Calculated properties

Compound & Functional & Intrinsic σ/τ along the a axis at 900 K [×10¹⁸ per Ω m s] & Undoped electrical conductivity over relaxation time along the c axis at 900 K [×10¹⁸ per Ω m s] \\
\hline
chalcopyrite silver thiogallate & r2SCAN+SOC & 0.00048 & 0.00051 \\